tetragonal Ca2Au3Zn4Al (space group P-4m2), neutral aluminum antisite on the gold site (8-fold site), pure-element reservoirs, 30-atom supercell / DFT-PBEsol (remark: doubtful) / defect formation enthalpy ΔHf 0.52 eV
HgSnS (space group P-1), neutral S interstitial, 36-atom cell, from the pure elements / PET-OMAD-S (machine-learned potential) / defect formation enthalpy ΔHf 0.08 eV
trigonal FeCo8Ni3 (space group P-31m), neutral iron antisite on the nickel site (site 1 of 2), pure-element reservoirs, 36-atom supercell / DFT (r2SCAN) / defect formation enthalpy ΔHf -0.04 eV
PbHgZn2Te4 (space group Pmm2), neutral Zn vacancy, 32-atom cell, from the pure elements / SevenNet-l3i5+D3(BJ) (machine-learned potential) / defect formation enthalpy ΔHf 0.65 eV